First-principles data

| Formula | Case | Method | Remark | Result |
|---|---|---|---|---|
| SiO2/Si(110) | Si atom (bonded to 1 O at 1.66 Å and 3 Si at 2.34 to 2.40 Å; 5.3 Å from the defect's centre; 0.7 Å into the Si from the interface) at interstitial H (charge +1; 0.1 Å into the amorphous SiO2 from the interface) in a stack | HSE | one small model of the interface | intrinsic-atomic-orbital (IAO) charge of Si (ground state) 0.51 e |
| reaction H2O* + Cl* → HCl* + OH* on Ir(111) precovered with 7.8 Cl per nm² | surface cell area 1.03 nm² | rev-vdW-DF2 | this method missed its lab check on clean surfaces' barriers; the layer rearranges into a higher form than its reference, and a lower one may exist; the barrier may be too high, as the path starts above the reactants' lowest state; the search may have missed a lower arrangement of the layer | activation barrier from the separately adsorbed reactants 1.25 eV; reverse activation barrier from the separately adsorbed products 0.10 eV |